Calculated properties

[collision-limit rate theory on PW6B95-D3(BJ)//ωB97X-D3(BJ)] the gas-phase ligand exchange Ta(C2H5)F4 + Zn(C2H5)2 → Ta(C2H5)2F3 + Zn(C2H5)F (remark: not checked against measurements; no saddle was found, and the real rate may be far lower; one step's saddle wasn't found in DFT): log10 of an upper bound on the rate constant in cm³ molecule⁻¹ s⁻¹ (100 °C, high-pressure limit) = -17.8, log10 of an upper bound on the rate constant in cm³ molecule⁻¹ s⁻¹ (200 °C, high-pressure limit) = -16.0, log10 of an upper bound on the rate constant in cm³ molecule⁻¹ s⁻¹ (300 °C, high-pressure limit) = -14.9, log10 of an upper bound on the rate constant in cm³ molecule⁻¹ s⁻¹ (400 °C, high-pressure limit) = -14.1
[collision theory for hard spheres 5 Å across] the gas-phase abstraction CoH(PF3)4 + CH3 → Co(PF3)4 + CH4 (remark: not checked against measurements; no saddle was found, and the real rate may be far lower): log10 of an upper bound on the rate constant in cm³ molecule⁻¹ s⁻¹ (100 °C, high-pressure limit) = -9.2, log10 of an upper bound on the rate constant in cm³ molecule⁻¹ s⁻¹ (200 °C, high-pressure limit) = -9.2, log10 of an upper bound on the rate constant in cm³ molecule⁻¹ s⁻¹ (300 °C, high-pressure limit) = -9.1, log10 of an upper bound on the rate constant in cm³ molecule⁻¹ s⁻¹ (400 °C, high-pressure limit) = -9.1
[collision-limit rate theory on r2SCAN-D4//ωB97X-D3(BJ)] gas-phase ligand exchange Ti(N(CH3)2)2Cl2 + BH3 → TiH(N(CH3)2)2Cl + BH2Cl (remark: not checked against measurements; no saddle was found, and the real rate may be far lower): log10 of an upper bound on the rate constant in cm³ molecule⁻¹ s⁻¹ (100 °C, high-pressure limit) = -22.4, log10 of an upper bound on the rate constant in cm³ molecule⁻¹ s⁻¹ (200 °C, high-pressure limit) = -19.4, log10 of an upper bound on the rate constant in cm³ molecule⁻¹ s⁻¹ (300 °C, high-pressure limit) = -17.4, log10 of an upper bound on the rate constant in cm³ molecule⁻¹ s⁻¹ (400 °C, high-pressure limit) = -16.1
[collision-limit rate theory on PBE0-D3(BJ)//ωB97X-D3(BJ)] gas-phase ligand-exchange reaction WH3(O)F + AlH3 → WH4(O) + AlH2F (remark: not checked against measurements; no saddle was found, and the real rate may be far lower; the pair may be trapped as a complex): log10 of an upper bound on the rate constant in cm³ molecule⁻¹ s⁻¹ (100 °C, high-pressure limit) = -10.3, log10 of an upper bound on the rate constant in cm³ molecule⁻¹ s⁻¹ (200 °C, high-pressure limit) = -9.9, log10 of an upper bound on the rate constant in cm³ molecule⁻¹ s⁻¹ (300 °C, high-pressure limit) = -9.7, log10 of an upper bound on the rate constant in cm³ molecule⁻¹ s⁻¹ (400 °C, high-pressure limit) = -9.6
[collision-limit rate theory on PW6B95-D3(BJ)//ωB97X-D3(BJ)] gas-phase conversion of Al(CH3O)2F to Al(CH3O)3 via protonolysis by CH3OH with release of HF (remark: the same calculation in ωB97M-V missed its lab check on rates; no saddle was found, and the real rate may be far lower): log10 of an upper bound on the rate constant in cm³ molecule⁻¹ s⁻¹ (100 °C, high-pressure limit) = -17.5, log10 of an upper bound on the rate constant in cm³ molecule⁻¹ s⁻¹ (200 °C, high-pressure limit) = -16.1, log10 of an upper bound on the rate constant in cm³ molecule⁻¹ s⁻¹ (300 °C, high-pressure limit) = -15.2, log10 of an upper bound on the rate constant in cm³ molecule⁻¹ s⁻¹ (400 °C, high-pressure limit) = -14.5